First-principles data

Calculations on orthorhombic K6Cu3MnTa2Se4S8 in #70 with DFT (r2SCAN) yield a shear modulus of 11 GPa and a Young's modulus of 27 GPa.
With hybrid DFT (HSE06), we obtain for monoclinic SrLaMgSbO6 in #4 a net magnetic moment of 0.0 μB per atom.